Simulation summary

| compound | space group | functional | result |
|---|---|---|---|
| ZnBe2S3 | Fdd2, #43 | r2SCAN meta-GGA | average electron effective mass 0.40 mₑ |
| Zr2IrAu | P4/mmm | r2SCAN meta-GGA | bulk resistivity times mean free path along the axis where the product is largest 24.2 ×10⁻¹⁶ Ω m²; transport spin polarization Pt 3 % |
| PdPt9Sb2 | P4/mmm, #123 | r2SCAN meta-GGA | electronic DOS at the Fermi energy 0.69 per eV per atom |
| Rb3IF8 | P63mc | r2SCAN meta-GGA | occupation n_4p per Rb atom 6.0; VBM-referenced center of mass of the occupied Rb 4p partial DOS -8.06 eV; occupation n_5p per I atom 1.8; VBM-referenced center of mass of the occupied I 5p partial DOS -6.87 eV; occupation n_2p per F atom 5.6; VBM-referenced center of mass of the occupied F 2p partial DOS -3.07 eV |